Computed values

| Compound | Space group | System | Theory | Result |
|---|---|---|---|---|
| Cu4CdHgSn2Te8 | Amm2 | pressure: 4 GPa | HSE06 | calculated bandgap energy 0.5 eV |
| UPS | P4/nmm | - | r2SCAN | formation enthalpy -1.5 eV/atom |